According to r2SCAN, OsNa$_2$F$_6$ (space group P$\bar{3}$1m) has a hole effective mass in the ab plane of 42 m_e.
According to r2SCAN, BaZn$_2$As$_2$O$_8$ (space group R$\bar{3}$) has a hole effective mass in the ab plane of 1.9 m_e and an effective mass of holes in the c direction of 17 m_e.
According to r2SCAN+rVV10, AlBa$_2$SiP (space group P2$_1$/m) has an effective mass of holes in the b direction of 0.13 m_e, a hole effective mass at 5° from the c axis of 0.77 m_e and a m$_h$ at 5° to the (100) plane normal of 7.9 m_e.
At the r2SCAN+rVV10 level, C$_9$H$_{24}$Ga$_2$N$_2$ (space group P2/c) shows an effective mass of holes in the b direction of 7.5 m_e, a m*$_h$ (11° off [101]) of 12 m_e and a m*$_h$ (19° off [10$\bar{1}$]) of 14 m_e.
According to r2SCAN, Na2CePrS4 (space group P2/m) has an effective mass of holes in the b direction of 19 m_e.
According to r2SCAN, Pt$_4$BiSr$_4$O$_{11}$ (space group P$\bar{1}$) has a m*$_h$ (4° off [011]) of 2.2 m_e, a m*$_h$ (3° off [01$\bar{1}$]) of 5.8 m_e and a m$_h$ at 4° to the (100) plane normal of 11 m_e.
According to r2SCAN, V$_2$BaSiO$_8$ (space group C2/m) has an effective mass of holes in the b direction of 1.2 m_e, a hole band mass in a direction inclined at 6° to [100] of 4.2 m_e and a hole effective mass at 6° from the c* axis of 26 m_e.
At the r2SCAN+rVV10 level, AcTlSeS (space group R3m) shows a hole effective mass in the ab plane of 0.53 m_e and an effective mass of holes in the c direction of 0.29 m_e.
According to r2SCAN, Sc$_2$S$_3$ (scandium(III) sulfide) (space group C2/m) has a m$_h$* (⊥ ab plane) of 0.51 m_e, a hole effective mass along the a axis of 0.93 m_e and an effective mass of holes in the b direction of 1.0 m_e.
According to r2SCAN, Pr4O4(PO4)Cl (space group Pmn21) has an effective mass of holes in the c direction of 1.9 m_e and an effective mass of holes in the b direction of 2.2 m_e.
According to r2SCAN+U, CoTlSbF6 (space group No. 143) has a hole effective mass in the ab plane of 5.6 m_e and an effective mass of holes in the c direction of 35 m_e.
At the r2SCAN+rVV10 level, PtPbH$_2$F$_8$ (space group C2/m) shows an effective mass of holes in the c direction of 0.67 m_e and an effective mass of holes in the b direction of 2.4 m_e.